Simulation summary

Q: What does r²SCAN+rVV10 give for the band of the antisymmetric C-H stretch of CH3 bonded to Si (6 modes per cell) at the reacting site after the step Hf-O-H* + SiMe3(NMe2) → Hf-O-SiMe3* + HNMe2 (earlier: HfCl4 binds at O-H and loses Cl as HCl, then H2O replaces the grafted group's Cl with OH, releasing HCl (three times)) on α-cristobalite SiO2(101) slab bearing 4.9 single silanols (≡Si-OH) per square nanometer of surface (cell area 1.6 nm²) (remark: the product may have lower forms)?
A: The average interatomic distance in the bonds that stretch is 1.095 Å and the bond-projected interatomic force constant in Cartesian coordinates is 30.0 eV/Å².